DFT results

DFT (r2SCAN) gives orthorhombic Rh2SiSb (Pmn21, orthorhombic) an interband ε2 at 3 eV of 15 and an interband ε2 at 5 eV of 11.
DFT (r2SCAN) predicts that rhombohedral NbW2Fe9 (R-3m, rhombohedral) has a magnetic moment at the Nb site of -0.58 Bohr magnetons and a magnetic moment at the W site of -0.08 Bohr magnetons.
r2SCAN shifted to the HSE06 gap gives hexagonal Y(SH)3 (P63/m, hexagonal) an ordinary refractive index at 589 nm of 2.23 and a nc(589 nm) of 2.24.
DFT (r2SCAN) predicts that tetragonal YCo2Ga2 (I4/mmm, tetragonal) has a Co–Ga nearest-neighbor distance of 2.35 Å and an Y–Co nearest-neighbor distance of 3.17 Å.
r2SCAN + SOC gives monoclinic RaCa4Te5 (C2/m, monoclinic) a spin-splitting energy ΔE (VB) of 0.00 meV, a k-linear spin-splitting coefficient of the valence band of 0.00 eV Å, a spin splitting of the conduction band of 0.00 meV and a coefficient α of the linear-in-k spin splitting in the conduction band of 0.00 eV Å.
r2SCAN+rVV10 gives trigonal NaMgTeI (P3m1, trigonal) a calculated band gap Eg of 3.29 eV.
r2SCAN + SOC gives AlSbO4 (Cmmm) a spin-splitting energy ΔE (VB) of 0.00 meV, a k-linear spin-splitting coefficient of the valence band of 0.00 eV Å, a spin splitting of the conduction band of 0.00 meV and a coefficient α of the linear-in-k spin splitting in the conduction band of 0.00 eV Å.
HSE06 + SOC gives Bi2SeS2 (R-3m) an electron effective mass along the lightest direction of 0.14 m_e, a conduction-band effective mass along the heaviest axis of 1.1 m_e, a conduction-band density-of-states effective mass of 0.25 m_e, an effective density of states at the conduction band edge at 300 K of 3.2e+18 cm^-3, a hole eff. mass of 0.65 m_e and a hole effective mass along the lightest direction of 0.59 m_e.
DFT (r2SCAN) gives tetragonal Y2Zr2O5Se2 (I4/mmm, tetragonal) an avg. Bader charge (Y) of 2.10 e, an avg. Bader charge (Zr) of 2.63 e, an avg. Bader charge (O) of -1.38 e and an avg. Bader charge (Se) of -1.29 e.
DFT (r2SCAN) gives CsAlAs2O7 (P-1) an effective mass of holes at 5° to the b-axis of 3.1 m_e, an effective hole mass along a direction tilted 16° from the normal to the a–b plane of 7.0 m_e and a hole band mass in a direction inclined at 20° to [100] of 33 m_e.
r2SCAN + SOC gives rhombohedral Li12UN6 (R-3, rhombohedral) a spin-splitting energy ΔE (VB) of 0.00 meV, a k-linear spin-splitting coefficient of the valence band of 0.00 eV Å, a spin splitting of the conduction band of 0.00 meV and a coefficient α of the linear-in-k spin splitting in the conduction band of 0.00 eV Å.
DFT (r2SCAN) gives orthorhombic LiScPaS4 (Imma, orthorhombic) a heat of formation of -1.93 eV/atom.
DFT (r2SCAN) gives monoclinic Hf2TiNi3PdAs4 (Pm, monoclinic) a resistivity–mean free path product along the worst axis of 252 ×10⁻¹⁶ Ω m².
DFT (r2SCAN) gives monoclinic Mg8CuAu2 (C2/m, monoclinic) an incompressibility of 58 GPa.
r2SCAN+rVV10 predicts that orthorhombic HgZnI2 (Cmme, orthorhombic) has a mh* along c of 0.56 m_e, an effective hole mass parallel to b of 0.90 m_e and an a-axis hole effective mass of 1.7 m_e.
r2SCAN+rVV10 gives RbTlB2Br8 (R-3) a basal-plane hole effective mass of 5.7 m_e and a mh* along c of 2.9 m_e.
DFT (r2SCAN) gives triclinic Zn3Sn (P-1, triclinic) a tin electric field gradient (Vzz) of -10.4 ×10²¹ V/m² and a Sn-site field-gradient asymmetry parameter of 0.43.
r2SCAN shifted to the HSE06 gap predicts that YTa3O9 (P21/m) has a refractive index (589 nm, 23° from c) of 2.13, a principal refractive index at 589 nm (26° from a) of 2.19 and a RI at 589 nm (along b) of 2.22.
DFT (r2SCAN) predicts that monoclinic CuZn (C2/m, monoclinic) has an optical reflectivity R at 450 nm of 50 %, an optical reflectivity R at 550 nm of 67 %, an optical reflectivity R at 633 nm of 85 % and an optical reflectivity R at 650 nm of 86 %.
DFT (r2SCAN) gives LaMoO4F (C2/m) a Mo–O nearest-neighbor distance of 1.74 Å and a La–F nearest-neighbor distance of 2.34 Å.
r2SCAN+rVV10 predicts that hexagonal CrTe2 (P63mc, hexagonal) has a Cr–Te nearest-neighbor distance of 2.70 Å.
r2SCAN+U predicts that triclinic La2CuNiO6 (P-1, triclinic) has a total magnetic moment per atom of 0.00 μB per atom.
hybrid DFT (HSE06) predicts that La2PbAt2 (P-3m1) has a calculated direct band gap of 0.70 eV and a calculated band gap including spin-orbit coupling of 0.00 eV.
DFT (r2SCAN) predicts that Mg2PtO4 (Imma) has an electron band mass of 0.79 m_e.